First-principles data

r²SCAN molecular dynamics gives one impact of a neutral 25 eV Ar atom on clean monoclinic HfO₂(1̄11) surface (incident along the normal, on a line that passes 0.80 Å from O 1.2 Å below the top and 1.59 Å from Hf 1.2 Å below the top, slab at 0 K, at the moment of the greatest force on the projectile) (remark: one trajectory, not a mean) a force on the projectile of 27.5 eV/Å, a distance from the projectile to the nearest Hf atom of 1.84 Å, a depth of the projectile (below the host's highest atom, negative above it) of 0.24 Å and a kinetic energy of the projectile of 4.77 eV.